First-principles data

RPBE gives Si solute atom in the [001]-tilt Σ5 (210) symmetric grain boundary of bcc W (areal solute density 1/0.90 nm⁻²) (remark: the same calculation in r2SCAN missed its lab check) a min E_seg vs. substitutional solute in bulk W (E_seg < 0: segregation favored) of -2.14 eV.